* Ni3Si (Pm-3m), S migration by the interstitial mechanism, under 1 bar each of H2S and H2, as if the solution stayed dilute and no compound formed: r2SCAN + harmonic transition-state theory (remark: not checked against measurements; the small cell strains the interstitial, raising its energy; the small cell strains the saddle, raising its energy; one hop wasn't confirmed by a DFT saddle, so a barrier may be higher) log10 of the permeability in atoms/(m s) (100 °C) -45.9, log10 of the permeability in atoms/(m s) (400 °C) -16.6, log10 of the permeability in atoms/(m s) (800 °C) -2.9
* Ni2Si (Pnma), P migration by the interstitial mechanism, at rest P takes a site of Si and pushes that atom out, in the fastest direction, along [010], under 1 bar of P2, as if the solution stayed dilute and no compound formed: r2SCAN + harmonic transition-state theory (remark: not checked against measurements; the lowest interstitial has a host atom off its site, which may take a high barrier to reach; in the undisturbed crystal it would dissolve less, bind to vacancies more strongly and perhaps move faster; the small cell strains the saddle, raising its energy; reaching this path from the most stable site may cost more) log10 of the permeability in atoms/(m s) (100 °C) -26.0, log10 of the permeability in atoms/(m s) (400 °C) -6.6, log10 of the permeability in atoms/(m s) (800 °C) 2.5